Computed values

SevenNet-0 (machine-learned potential) gives a $\mathrm{Ga_{Cd}}$ center (next to 4 Te) in Cd$_2$Zn$_3$S$_2$Te$_3$ (Cm) (site fraction 1/6) an energy of substitution of -0.09 eV.

PBEsol predicts that a $\mathrm{Cd_{Nb}}$ center in cubic perovskite BaNbO$_3$ (site fraction 1/8) has an energy of substitution of 3.52 eV.

PET-OMat-S (machine-learned potential) gives Fe6AlGaSi4 (P6/mmm) a bulk modulus B of 173 GPa.

SevenNet-l3i5 (machine-learned potential) gives SrYCuS$_3$ (P2$_1$/m) a ΔH$_f$ of -1.69 eV atom⁻¹.

optB88-vdW predicts that LiZrRhSn(110) (F-43m) (film 4.5 angstroms in thickness) has an electron affinity (EA) of 3.11 eV.

r2SCAN gives a $\mathrm{Zn_{Sb}}$ center in a sheet of SbBO$_3$ (site fraction 1/6) an energy of substitution of 1.76 eV.

HSE06 predicts that Sc$_2$VFeO$_6$ (P2$_1$/c) has a largest local magnetic moment (spin contribution) of 4.156 Bohr magnetons.

PBEsol gives ScZnIn$_2$(001) (Cmcm) (film 7.4 angstroms in thickness) a specific surface energy of 0.89 J/m2.

HSE06 gives MnGa5 (Cm) a total spin moment m$_s$ of the cell of 11.1 Bohr magnetons and a largest local magnetic moment (spin contribution) of 3.150 Bohr magnetons.

PBEsol gives InGeO3 (P-31m) a ΔH$_f$ of -1.57 eV atom⁻¹.

PET-MAD-S 1.6 (machine-learned potential) gives Nb$_5$VMo$_6$Si$_4$ (C2) a cell volume per atom of 15.2 A^3/atom.

r2SCAN predicts that Fe$_6$Co$_2$PdPtNi$_2$ (Cm) has a DOS within ~0.4 eV of E$_F$ of 0.762 states/eV per atom, a spin polarization near the Fermi level of -65.64 % and a largest local magnetic moment (spin contribution) of 3.013 Bohr magnetons.

PBEsol+DMFT gives a $\mathrm{Co_{Zn}}$ center in Ba$_2$ZnO$_3$ (C2/c) (site fraction 1/4) a maximum PM-phase persistent d-shell moment of 2.835 Bohr magnetons and a largest unscreened (instantaneous) d-shell local moment of 2.868 Bohr magnetons.

In experiments on undoped AgAlS2 (chalcopyrite, I-42d), the band gap is 3.13 eV. AM05 predicts that Sn substituting for S (4-fold site) in AgAlS2 (P3m1) (1 in 18) (remark: doubtful) has a calculated maximum bandgap in the neighbourhood of the Fermi energy of 0.470 eV.

PET-OMat-S (machine-learned potential) gives TiRhZn (Cmcm) a ΔH$_f$ of -0.57 eV atom⁻¹.

rev-vdW-DF2 gives a (100) film of BaAu3Ge (about 12 Å thick (on the ordered crystal's own axes)) an E$_{vac}$ − E$_F$ of 4.02 eV.

PBEsol predicts that Ge$_2$Mg$_2$SeS$_2$Te (Cm) has a strong-absorption onset (α = 10 μm⁻¹) of 1.478 eV, a reflectance R at λ = 589 nm of 54.49 %, a real refractive index (589 nm) of 4.739, an Im(ñ) at 589 nm of 2.953, a real refractive index (193 nm) of 1.601 and an Im(ñ) at 193 nm of 2.118.

PBEsol predicts that In3P2As (I-4m2) has a cell volume per atom of 26.3 A^3/atom.

r²SCAN+rVV10 predicts that Mn4Fe3Ni5 (Cm) (remark: not the ground state) has a DOS within ~0.4 eV of E$_F$ of 0.635 states/eV per atom, a spin polarization near the Fermi level of -52.58 % and a largest local magnetic moment (spin contribution) of 3.704 Bohr magnetons.

vdW-DF-cx gives GaSnTe (R-3m) (remark: doubtful: it includes the strain energy of another functional's geometry) a ΔH$_f$ of -0.13 eV atom⁻¹.

PBEsol gives Ca$_4$Bi$_3$SbO$_{14}$ (C2/m) an electron effective mass m* of 0.29 m0.

PBEsol predicts that the (010) surface of LuSeO3F (P21/m) (13.8 Å film) has a specific surface energy of 0.44 J/m2.

PBEsol+SOC gives VPd3 (P63/mmc) a DOS within ~0.2 eV of E$_F$ of 0.841 states/eV per atom, a largest local magnetic moment (spin contribution) of 0.986 Bohr magnetons and a maximum magnitude of the site-projected orbital moment of 0.005 Bohr magnetons.

HSE06 predicts that Rh$_2$In$_5$(110) (C2/m) (film 11.1 angstroms in thickness) has an E$_{vac}$ − E$_F$ of 4.20 eV.